DFT results

compound & system & theory & remark & result \\
\hline
amorphous SiO2 with 4.1 Si-CH3 per nm² & one impact of a neutral 15 eV Ar atom, incident along the normal, aimed at a point 0.1 Å from the highest Si atom, on a line that passes 1.28 Å from H 1.7 Å above the top and 1.40 Å from C 0.8 Å above the top, slab at 0 K, depths below the host's highest atom, negative above it & r2SCAN molecular dynamics & the total energy wasn't well conserved; one trajectory, not a mean; a learned potential made the glass & projectile kinetic energy at 1.3 fs 15.00 eV; projectile kinetic energy at 8.8 fs 14.93 eV; projectile kinetic energy at 16.3 fs 14.42 eV; projectile kinetic energy at 23.8 fs 12.86 eV; projectile kinetic energy at 32.8 fs 9.79 eV; projectile kinetic energy at 44.8 fs 3.07 eV \\
rearranged form of bare β-Si3N4(0001) & one impact of a neutral 50 eV Ar atom, incident along the normal, aimed at a point 0.1 Å from the highest atom, which is N, on a line that passes 0.10 Å from N at the top and 1.47 Å from Si 0.6 Å below the top, slab at 0 K, depths below the host's highest atom, negative above it & r2SCAN molecular dynamics & one trajectory, not a mean & projectile kinetic energy at 0.8 fs 50.00 eV; projectile kinetic energy at 5 fs 49.77 eV; projectile kinetic energy at 9.2 fs 47.84 eV; projectile kinetic energy at 13.5 fs 39.29 eV; projectile kinetic energy at 19.1 fs 20.83 eV; projectile kinetic energy at 27.4 fs 8.00 eV \\
bare α-Al₂O₃(0001) & one impact of a neutral 50 eV Ar atom, incident along the normal, aimed at a point 0.1 Å from the highest Al atom, on a line that passes 0.10 Å from Al at the top and 1.61 Å from O 0.1 Å below the top, slab at 0 K, depths below the host's highest atom, negative above it & r2SCAN molecular dynamics & one trajectory, not a mean & projectile kinetic energy at 0.8 fs 50.03 eV; projectile kinetic energy at 5 fs 50.08 eV; projectile kinetic energy at 9.2 fs 50.08 eV; projectile kinetic energy at 13.4 fs 48.48 eV; projectile kinetic energy at 18.5 fs 21.78 eV; projectile kinetic energy at 19.4 fs 13.84 eV \\
GaN(0001) with three Cl for every four top Ga atoms & one impact of a neutral 50 eV Ar atom, incident along the normal, on a line that passes 1.65 Å from Cl 1.8 Å above the top and 1.91 Å from Cl 1.8 Å above the top, slab at 0 K, depths below the host's highest atom, negative above it & r2SCAN molecular dynamics & the total energy wasn't well conserved; one trajectory, not a mean & projectile kinetic energy at 29.9 fs 7.09 eV; projectile kinetic energy at 56.2 fs 1.86 eV; projectile kinetic energy at 101.9 fs 1.68 eV; projectile kinetic energy at 166.7 fs 1.86 eV; projectile kinetic energy at 206 fs 2.31 eV \\
bare W(100) & one impact of a neutral 8 eV He atom, incident along the normal, on a line that passes 1.29 Å from W at the top and 1.64 Å from W at the top, slab at 0 K, depths below the host's highest atom, negative above it & r2SCAN molecular dynamics & one trajectory, not a mean & projectile kinetic energy at 26.4 fs 3.65 eV; projectile kinetic energy at 31 fs 4.60 eV; projectile kinetic energy at 35.5 fs 3.60 eV; projectile kinetic energy at 39.9 fs 6.25 eV; projectile kinetic energy at 43.6 fs 7.01 eV; projectile kinetic energy at 50.6 fs 7.24 eV \\
Mo(110), with half a layer of O in threefold hollows (2×1) & one impact of a neutral 50 eV Ar atom, incident at 75° from the normal, on a line that passes 1.77 Å from O 1.1 Å above the top and 0.94 Å from O 1.1 Å above the top, slab at 0 K, depths below the host's highest atom, negative above it & r2SCAN molecular dynamics & one trajectory, not a mean & projectile kinetic energy at 0.8 fs 50.02 eV; projectile kinetic energy at 5 fs 50.00 eV; projectile kinetic energy at 9.2 fs 49.97 eV; projectile kinetic energy at 13.4 fs 49.98 eV; projectile kinetic energy at 17.6 fs 49.98 eV; projectile kinetic energy at 21.7 fs 49.98 eV \\
hydroxylated monoclinic HfO2(-111), with 2.3 terminal OH, 2.3 bridging OH and 2.3 H2O per nm² & one impact of a neutral 50 eV Ar atom, incident along the normal, on a line that passes 1.16 Å from H 0.2 Å above the top and 1.18 Å from O 0.3 Å below the top, slab at 0 K, at the moment of the greatest force on the projectile & r2SCAN molecular dynamics & the total energy wasn't well conserved; one trajectory, not a mean & projectile's kinetic energy 4.71 eV \\
pristine Si(100) in the p(2×2) asymmetric-dimer structure & one impact of a neutral 50 eV Ar atom, incident at 55° from the normal, on a line that passes 1.52 Å from Si 0.7 Å below the top and 1.34 Å from Si 1.4 Å below the top, slab at 0 K, depths below the host's highest atom, negative above it & r2SCAN molecular dynamics & one trajectory, not a mean & projectile kinetic energy at 0.8 fs 49.99 eV; projectile kinetic energy at 5 fs 49.96 eV; projectile kinetic energy at 9.2 fs 49.92 eV; projectile kinetic energy at 13.4 fs 49.92 eV; projectile kinetic energy at 17.6 fs 49.95 eV; projectile kinetic energy at 21.8 fs 49.84 eV \\